Calculated properties

## tetragonal CaIr2Zn2B [P4/mmm, No. 123]
DFT-r2SCAN results
3d-projected local density of states at the Fermi level per eV per calcium atom: 0.46
5d-projected local density of states at the Fermi level per eV per iridium atom: 0.23
3d-projected local density of states at the Fermi level per eV per zinc atom: 0.008
2p-projected local density of states at the Fermi level per eV per boron atom: 0.19

## cubic Co3Ge [Fm-3m, No. 225]
DFT-r2SCAN results
3d-projected local density of states at the Fermi level per eV per cobalt atom: 0.84
4s-projected local density of states at the Fermi level per eV per germanium atom: 0.056
4p-projected local density of states at the Fermi level per eV per germanium atom: 0.24

## monoclinic Y2Ir2In3 [C2/m, No. 12]
DFT-r2SCAN results
4d-projected local density of states at the Fermi level per eV per yttrium atom: 0.54
5d-projected local density of states at the Fermi level per eV per iridium atom: 0.29
5s-projected local density of states at the Fermi level per eV per indium atom: 0.040
5p-projected local density of states at the Fermi level per eV per indium atom: 0.35

## tetragonal MgTi2CoIr2Al2 [P-4m2, No. 115]
DFT-r2SCAN results
3d-projected local density of states at the Fermi level per eV per titanium atom: 0.75
3d-projected local density of states at the Fermi level per eV per cobalt atom: 0.49
5d-projected local density of states at the Fermi level per eV per iridium atom: 0.24
3p-projected local density of states at the Fermi level per eV per aluminum atom: 0.27

## rhombohedral La8Sb4AsSe3 [R-3m, No. 166]
r²SCAN+rVV10 results
5d-projected local density of states at the Fermi level per eV per lanthanum atom: 0.58
4f-projected local density of states at the Fermi level per eV per lanthanum atom: 0.099
5s-projected local density of states at the Fermi level per eV per antimony atom: 0.002
5p-projected local density of states at the Fermi level per eV per antimony atom: 0.095
4s-projected local density of states at the Fermi level per eV per arsenic atom: 0.002
4p-projected local density of states at the Fermi level per eV per arsenic atom: 0.076

## tetragonal Mg2Pd3Ag [P4/mmm, No. 123]
DFT-r2SCAN results
4d-projected local density of states at the Fermi level per eV per palladium atom: 0.12
4d-projected local density of states at the Fermi level per eV per silver atom: 0.048

## tetragonal Y3Ga12Al [P4/mmm, No. 123]
DFT-r2SCAN results
4d-projected local density of states at the Fermi level per eV per yttrium atom: 0.38
4s-projected local density of states at the Fermi level per eV per gallium atom: 0.092
4p-projected local density of states at the Fermi level per eV per gallium atom: 0.22
3p-projected local density of states at the Fermi level per eV per aluminum atom: 0.13

## rhombohedral Pd12Cu6Sb [R-3, No. 148]
DFT-r2SCAN results
4d-projected local density of states at the Fermi level per eV per palladium atom: 0.65
3d-projected local density of states at the Fermi level per eV per copper atom: 0.19
5s-projected local density of states at the Fermi level per eV per antimony atom: 0.13
5p-projected local density of states at the Fermi level per eV per antimony atom: 0.42